First-principles data

* KLiO$_6$Ta$_2$ (R3, No. 146), at 3 GPa: GGA-PBEsol atomic volume 11.9 A^3/atom
* Pb5SSeTe3 (I4mm), -1.6% uniaxial strain along [001]: DFT-LDA atomic volume 29.3 A^3/atom